DFT results

compound; space group; system; measured; functional; computed direct gap Eg,dir [eV]
BaAg₂S₂; P-3m1; -; -; HSE06@PBE; 1.980
ZnSe; P6₃mc; using the ZnS cell parameters; unstrained ZnSe (wurtzite, P63mc): band gap = 2.8 eV; RPBE; 1.863